DFT results

We ran HSE06 on BaMgCdAs2 in I-4m2, tetragonal and found that its computed band gap is 0.8 eV.